Calculations on SiO2-Al2O3-Ta2O5 glass (molar ratio 66.2:27.1:6.7) with HSE06 (remark: a learned potential made the glass) yield a calculated electronic band gap taking tail states into account of 5.56 eV.

Calculations on B55N45 glass (2.973 g/cc) with r2SCAN with HSE06's shift (remark: a learned potential made the glass; this method failed a lab check: refractive index) yield a refractive index at 633 nm of 2.380.

Calculations on S50Te39Ge11 glass with r2SCAN with HSE06's shift (remark: a learned potential made the glass) yield a refractive index at 1550 nm of 3.553.

Calculations on Sn0.55In0.45O1.775 glass with r2SCAN+rVV10 (remark: a learned potential made the glass) yield a mass density of 6.721 g/cm³, a Young's modulus of elasticity of 124 GPa, an average coordination number of the cations of 5.88, an average bond length d_avg of 2.114 angstrom and a ΔE_form of -1.77 eV atom⁻¹.

With r2SCAN+rVV10, we obtain for Se65Te30Ge5 glass (remark: a learned potential made the glass) a mass density of 4.789 g/cm³, a Young's modulus of elasticity of 15.7 GPa, a mean number of nearest neighbours of 2.17, an average bond length d_avg of 2.512 angstrom and a ΔE_form of 0.0601 eV atom⁻¹.

Calculations on non-crystalline Co43Fe27B22Mo8 with r2SCAN (remark: a learned potential made the glass) yield a mass density of 8.116 g/cm³, a mean number of nearest neighbours of 12.2, an average bond length d_avg of 2.454 angstrom and a ΔE_form of 0.0301 eV atom⁻¹.

Calculations on S58As42 glass with HSE06 (remark: a learned potential made the glass) yield a calculated Eg (without band tails) of 2.68 eV.

With r2SCAN, we obtain for Ga2O3-ZnO-Al2O3-SnO2 glass (molar ratio 17.3:34.7:16:32) (remark: a learned potential made the glass) a static dielectric constant ε0 of 11.7.

Calculations on ZrO2/B2O3-doped SiO2 glass (5.1 mol% ZrO2 and 2.6 mol% B2O3) with r2SCAN (remark: a learned potential made the glass) yield a static dielectric constant ε0 of 4.11.

With r2SCAN, we obtain for SiO2-B2O3-P2O5 glass (molar ratio 75:15.6:9.4) (remark: a learned potential made the glass) a static dielectric constant ε0 of 4.08.

Calculations on Se74Sb20S6 glass with r2SCAN+rVV10 (remark: a learned potential made the glass) yield a mass density of 4.638 g/cm³, a Young's modulus of elasticity of 15.9 GPa, an average bond length d_avg of 2.506 angstrom and a ΔE_form of -0.0284 eV atom⁻¹.

Calculations on ZrO2-HfO2-La2O3-TiO2 glass (molar ratio 40:28.6:14.3:17.1) with r2SCAN (remark: a learned potential made the glass) yield a static dielectric constant ε0 of 22.9.

With r2SCAN with HSE06's shift, we obtain for Te69Si18Se13 glass (remark: a learned potential made the glass) a refractive index at 1550 nm of 3.721.

Calculations on B0.56La0.37Si0.07O0.93N0.4 glass with r2SCAN (remark: a learned potential made the glass) yield a static dielectric constant ε0 of 13.9.

With r2SCAN with HSE06's shift, we obtain for Nb2O5-doped TiO2 glass (5.8 mol% Nb2O5) (remark: a learned potential made the glass) a calculated Tauc bandgap Eg of 4.04 eV and a refractive index at 633 nm of 2.422.

With r2SCAN with HSE06's shift, we obtain for Si0.76Al0.24O1.74N0.09 glass (remark: a learned potential made the glass) a calculated Tauc bandgap Eg of 6.55 eV and a refractive index at 633 nm of 1.524.

Calculations on S80Si20 glass with HSE06 (remark: a learned potential made the glass) yield a calculated Eg (without band tails) of 3.61 eV.

Calculations on Si0.69Al0.31O0.74N0.74 glass with r2SCAN+rVV10 (remark: a learned potential made the glass) yield a mass density of 2.958 g/cm³, a Young's modulus of elasticity of 180 GPa, an average coordination number of the cations of 4.11, an average bond length d_avg of 1.748 angstrom and a ΔE_form of -2.00 eV atom⁻¹.

With r2SCAN+rVV10, we obtain for As50Te33Ga17 glass (remark: a learned potential made the glass) a mass density of 5.184 g/cm³, a Young's modulus of elasticity of 26.9 GPa, a mean number of nearest neighbours of 3.00, an average bond length d_avg of 2.579 angstrom and a ΔE_form of -0.0308 eV atom⁻¹.

Calculations on amorphous Al35Sr31Ta20Si14 oxide with r2SCAN (remark: a learned potential made the glass) yield an energy of formation per atom of -3.166 eV atom⁻¹.

Calculations on Si0.94Ca0.06O1.25N0.46 glass with r2SCAN (remark: a learned potential made the glass) yield a static dielectric constant ε0 of 5.36.

With r2SCAN with HSE06's shift, we obtain for amorphous Ge23Sb21S30Te26 (remark: a learned potential made the glass; this method failed a lab check: Tauc gap, between like materials) a calculated Tauc bandgap Eg of 0.803 eV.

With r2SCAN, we obtain for B2O3-doped SiO2 glass (7 mol% B2O3) (remark: a learned potential made the glass) a static dielectric constant ε0 of 3.68.

Calculations on BaO-doped La2O3 glass (9.5 mol% BaO) with r2SCAN (remark: a learned potential made the glass) yield a static dielectric constant ε0 of 25.9.